First-principles data

With hybrid DFT (HSE06), we obtain for Fe6 Ga1 Ir1 in R-3m, no. 166 a net magnetic moment of 2.28 μB/atom.

Calculations on Ag2 Al2 Ni1 Ru3 in P4/mmm, no. 123 (on the lattice of Ru3Ir2NiAl2) with DFT (r2SCAN) yield a theoretical band gap of 0.00 eV.